When PbS2 in Pnnm is calculated with PBEsol, the enthalpy of formation is -0.28 eV atom⁻¹.

When La2Se2HF in P-6m2, #187 is calculated with HSE06, the calculated largest gap near E_F is 2.670 eV and the calculated energy gap between occupied and unoccupied states is 2.670 eV.

We ran HSE06 on F at the O position (FO) (3-fold site) in CaH2PbO2Br2 in Cm, #8 (sublattice concentration 1/8) and found that its ΔE_sub is 1.76 eV.

When Cr8N in P42/mnm, #136 is calculated with OFR2 (remark: doubtful: it includes the strain energy of another functional's geometry), the enthalpy of formation is -0.05 eV atom⁻¹.